Computed values

We ran DFT-LDA on the (110) surface of Ca2InPN4 [Pmn21] and found that its E_surf is 0.89 J/m2.
When the (311) facet of Ru₂Ir₃ [C2/c, no. 15] is calculated with r²SCAN, the E_surf is 2.89 J/m2.
When the (121) facet of orthorhombic-I ZrO₂ is calculated with r²SCAN, the E_surf is 1.26 J/m2. In the lab, ZrO2 (amorphous) shows a mean surface energy of 0.7 J/m² (surface enthalpy, derived from calorimetric data).
When the (131) surface of TiGaGe [Cmcm] is calculated with r²SCAN, the E_surf is 1.32 J/m2.
We ran r²SCAN on the (101̄3) facet of ZrCu₂P₂ [P3̄m1, no. 164] and found that its E_surf is 0.89 J/m2.
When the (011) surface of Zr3TaN2 [Cmcm] is calculated with r²SCAN, the E_surf is 2.15 J/m2.
We ran r²SCAN on the (031) facet of Ti₅Ir [Cmmm, no. 65] and found that its E_surf is 2.08 J/m2.
When the (310) surface of Li2CaGeSe4 [I-42m] is calculated with r²SCAN+rVV10, the E_surf is 0.56 J/m2.
We ran r²SCAN on the (101̄6) facet of Ni₂ZrGe [P6₃/mmc, no. 194] and found that its E_surf is 2.13 J/m2.
When the (0001) facet of Tb₂Au₂Zn₁₅ [R3̄m, no. 166] is calculated with r²SCAN, the E_surf is 1.11 J/m2.
We ran GGA-PBEsol on the (100) surface of BiScO4 [P2/c] and found that its E_surf is 0.98 J/m2.
When the (0001) facet of K₃Ta₃O₆(BO₃)₂ [P6̄2m, no. 189] is calculated with r²SCAN, the E_surf is 0.74 J/m2.
We ran r²SCAN+rVV10 on the (211) facet of In₂GeTe [I4̄2d, no. 122] and found that its E_surf is 0.61 J/m2.
When the (011̄2) facet of La₃Pd₄ [R3̄, no. 148] is calculated with r²SCAN+rVV10, the E_surf is 1.21 J/m2.
We ran r²SCAN on the (010) surface of CrWO4 [Cmmm] and found that its E_surf is 1.02 J/m2.
When the (213̄0) facet of K₂PdC₂ [P3̄m1, no. 164] is calculated with r²SCAN+rVV10, the E_surf is 0.45 J/m2.